Computed values

- amorphous InGaZnO4 with a low mass density of 5.24 g cm⁻³, O vacancy holding one H (charge 0; as H on metal; the missing O was bonded to 2 In and 2 Zn; nearest metals In at 2.1 Å, Zn at 2.4 Å, In at 2.4 Å, Zn at 2.6 Å and Ga at 4.1 Å): HSE06 on r2SCAN geometries (remark: not checked against measurements; a learned potential made the glass; this form is never the stable one in HSE06) rms EPR linewidth ΔB_rms (whole pattern, In, Ga and H hyperfine structure) 582.3 mT, second-moment width √M2 of the full In, Ga and H ESR hyperfine envelope omitting the nucleus with the largest share of M2 87.8 mT, unpaired-spin participation ratio relative to the cell size (about 170 atoms) 0.033